2H-WSe2 [P63/mmc, No. 194], O(Se)-Ta(W) pair, 2H polytype, at the measured lattice, charge -1, atom: Ta with 1 O at 2.08 Å and 5 Se at 2.56 to 2.57 Å, part of the defect / HSE06 ΔSCF on r2SCAN geometries (remark: such values missed their lab check, which had only other elements; the frozen core may make Ta's shifts 10 to 20% too large) / Ta 4f XPS chemical shift vs. Ta on the W site (q = -1): 0.30 eV